DFT results

We ran DFT-PBEsol on magnesium mercury sulfide (MgHg2S3) (space group Cmc21, orthorhombic) and found that its elastic-constant Debye temperature TD is 191.0 K. When calcium hafnium zirconium antimonide (Ca2HfZrSb4) (space group P2/m, monoclinic) is calculated with DFT-HSE06, the elastic-constant Debye temperature TD is 254.8 K. We ran DFT-PBEsol on intermetallic PdCd2 (space group P-3m1, trigonal) and found that its elastic-constant Debye temperature TD is 177.1 K. When VZrCN (space group R3m, rhombohedral) is calculated with DFT-HSE06, the elastic-constant Debye temperature TD is 796.0 K. We ran DFT-PBEsol on HfPtAuCu (space group I-4m2) and found that its elastic-constant Debye temperature TD is 223.3 K. We ran DFT-r2SCAN on ZrNbCN (space group P4/mmm, tetragonal) and found that its elastic-constant Debye temperature TD is 714.7 K. We ran BEEF-vdW on NaAlSe2 (space group P-3m1) and found that its elastic-constant Debye temperature TD is 324.1 K. When CsRb2TeF (space group P4/mmm, tetragonal) is calculated with DFT-r2SCAN, the elastic-constant Debye temperature TD is 167.1 K. When IrNiCu2 (space group P4mm) is calculated with DFT-PBEsol, the elastic-constant Debye temperature TD is 380.1 K. We ran SG4 on KGeSb (space group R3m, rhombohedral) and found that its elastic-constant Debye temperature TD is 221.2 K. When intermetallic W5Pt (space group Cmmm, orthorhombic) is calculated with DFT-PBEsol, the elastic-constant Debye temperature TD is 279.3 K. We ran HSE12 on VW3 (space group P4/mmm) and found that its elastic-constant Debye temperature TD is 379.4 K.